Computed values

Crystal & Symmetry & System & Theory & Remark & Result \\
\hline
(10-10) Fe3V2Si surface & P6_3/mmc & 8.0 Å slab & PBEsol+DMFT & - & largest lasting moment of a d shell in the paramagnet 2.243 μB; largest instantaneous moment of a d shell 2.541 μB \\
CuAl2-type Ta2Ni & I4/mcm & - & PBEsol+DMFT & - & largest lasting moment of a d shell in the paramagnet 0.028 μB; largest instantaneous moment of a d shell 1.083 μB \\
W4V3C2N5 & P3m1 & - & PBEsol+DMFT & - & largest lasting moment of a d shell in the paramagnet 0.168 μB; largest instantaneous moment of a d shell 1.721 μB \\
ordered Hf0.5Zr1.5N & Cmmm & molybdenum dopant on a hafnium site (Mo(Hf)), 1 out of 4 & PBEsol+DMFT & - & largest lasting moment of a d shell in the paramagnet 0.121 μB; largest instantaneous moment of a d shell 1.800 μB \\
TiNi7 & Fm-3m & - & PBEsol+DMFT & - & largest lasting moment of a d shell in the paramagnet 0.257 μB; largest instantaneous moment of a d shell 1.613 μB \\
Al3NiCu & Cmcm & - & PBEsol+DMFT & - & largest lasting moment of a d shell in the paramagnet 0.034 μB; largest instantaneous moment of a d shell 0.935 μB; mass enhancement of the quasiparticles 1.052 \\
AlVO4 & P2/c & Ge substituting for Al, 1 in 4 & PBEsol+DMFT & - & largest lasting moment of a d shell in the paramagnet 0.970 μB; largest instantaneous moment of a d shell 1.592 μB \\
pyrochlore indium digermanate & - & nickel dopant on an indium site (Ni(In)), 1 out of 8 & PBEsol+DMFT & - & largest lasting moment of a d shell in the paramagnet 2.835 μB; largest instantaneous moment of a d shell 2.862 μB \\
NiMnCu4Ge2S8 & Amm2 & - & PBEsol+DMFT & - & largest lasting moment of a d shell in the paramagnet 4.341 μB; largest instantaneous moment of a d shell 4.401 μB \\
NiPt2Co & Pmm2 & - & PBEsol+DMFT & - & largest lasting moment of a d shell in the paramagnet 1.460 μB; largest instantaneous moment of a d shell 1.868 μB \\
(100) NbYAsO surface & P4/nmm & 3.9 Å slab & PBEsol+DMFT & - & largest lasting moment of a d shell in the paramagnet 0.155 μB; largest instantaneous moment of a d shell 1.734 μB; mass enhancement of the quasiparticles 1.115 \\
VWMoMn & F-43m & neutral Mo vacancy, 32-atom cell & PBEsol+DMFT & - & largest lasting moment of a d shell in the paramagnet 0.294 μB; largest instantaneous moment of a d shell 2.061 μB \\
Fe2STe & P4mm & - & PBEsol+DMFT & - & largest lasting moment of a d shell in the paramagnet 0.397 μB; largest instantaneous moment of a d shell 1.829 μB; mass enhancement of the quasiparticles 1.591 \\
MnTi3Zr2Sc2P4 & Cmm2 & - & PBEsol+DMFT & - & largest lasting moment of a d shell in the paramagnet 1.575 μB; largest instantaneous moment of a d shell 2.472 μB; mass enhancement of the quasiparticles 1.691 \\
Ti4Ag3Au3 & Cmmm & - & PBEsol+DMFT & - & largest lasting moment of a d shell in the paramagnet 0.537 μB; largest instantaneous moment of a d shell 1.741 μB; mass enhancement of the quasiparticles 1.478 \\
VPd6Sb & P4/mmm & neutral Pd vacancy (next to 8 Pd and 4 Sb), 32-atom cell & PBEsol+DMFT & - & largest lasting moment of a d shell in the paramagnet 2.010 μB; largest instantaneous moment of a d shell 2.587 μB \\
PbCuK2N6O12 & Fmmm & neutral copper self-interstitial (Cu(i)), calculated in a cell of 44 atoms & PBEsol+DMFT & - & largest lasting moment of a d shell in the paramagnet 0.006 μB; largest instantaneous moment of a d shell 0.287 μB \\
NiCu3 & Pm-3m & - & PBEsol+DMFT & - & largest lasting moment of a d shell in the paramagnet 0.145 μB; largest instantaneous moment of a d shell 0.954 μB; mass enhancement of the quasiparticles 1.298 \\
CuFeK2C6N6 & P-1 & neutral vacancy on the nitrogen sublattice (V(N)) (site 3 of 3), calculated in a cell of 32 atoms & PBEsol+DMFT & - & largest lasting moment of a d shell in the paramagnet 0.859 μB; largest instantaneous moment of a d shell 0.964 μB \\
CrZnPO5 & P-1 & neutral vacancy on the oxygen sublattice (V(O)) (site 1 of 3), calculated in a cell of 32 atoms & PBEsol+DMFT & - & largest lasting moment of a d shell in the paramagnet 3.115 μB; largest instantaneous moment of a d shell 3.259 μB \\
RhNaSe2 & R-3m & neutral rhodium on the selenium site (Rh(Se)), calculated in a cell of 28 atoms & PBEsol+DMFT & - & largest lasting moment of a d shell in the paramagnet 0.838 μB; largest instantaneous moment of a d shell 1.346 μB \\
KRb2MoSe4 & I-42m & - & PBEsol+DMFT & - & largest lasting moment of a d shell in the paramagnet 0.854 μB; largest instantaneous moment of a d shell 1.892 μB; mass enhancement of the quasiparticles 1.560 \\
MnCu2In & Fm-3m & Re substituting for Mn, 1 in 8 & PBEsol+DMFT & - & largest lasting moment of a d shell in the paramagnet 3.617 μB; largest instantaneous moment of a d shell 3.730 μB \\
TaTiSi & I4/mmm & - & PBEsol+DMFT & - & largest lasting moment of a d shell in the paramagnet 0.103 μB; largest instantaneous moment of a d shell 1.623 μB; mass enhancement of the quasiparticles 1.097 \\
(001) ordered K0.5Na0.5RuO3 surface & C2/c & 13.7 Å slab & PBEsol+DMFT & not the ground state & largest lasting moment of a d shell in the paramagnet 0.714 μB; largest instantaneous moment of a d shell 1.586 μB \\
Rh12Pt2Co & I4/m & - & PBEsol+DMFT & - & largest lasting moment of a d shell in the paramagnet 1.198 μB; largest instantaneous moment of a d shell 1.819 μB; mass enhancement of the quasiparticles 1.480 \\
Nb4N3 & Fmmm & - & PBEsol+DMFT & - & largest lasting moment of a d shell in the paramagnet 0.078 μB; largest instantaneous moment of a d shell 1.635 μB; mass enhancement of the quasiparticles 1.097 \\
Pb2RuCaO6 & P2_1/c & - & PBEsol+DMFT & - & largest lasting moment of a d shell in the paramagnet 1.254 μB; largest instantaneous moment of a d shell 2.014 μB \\
diarsenic triselenide (As2Se3) & C2/m & copper dopant on an arsenic site (Cu(As)) (6-fold site), 1 out of 12 & PBEsol+DMFT & - & largest lasting moment of a d shell in the paramagnet 0.011 μB; largest instantaneous moment of a d shell 0.198 μB \\
TiHf6N7 & R-3m & - & PBEsol+DMFT & - & largest lasting moment of a d shell in the paramagnet 0.070 μB; largest instantaneous moment of a d shell 1.428 μB \\
(100) RuLaAsO surface & P4/nmm & 6.1 Å slab & PBEsol+DMFT & - & largest lasting moment of a d shell in the paramagnet 0.320 μB; largest instantaneous moment of a d shell 1.526 μB; mass enhancement of the quasiparticles 1.335 \\
gamma-gallium monoselenide & - & ruthenium dopant on a selenium site (Ru(Se)) (site 2 of 2), 1 out of 14 & PBEsol+DMFT & - & largest lasting moment of a d shell in the paramagnet 1.995 μB; largest instantaneous moment of a d shell 2.252 μB \\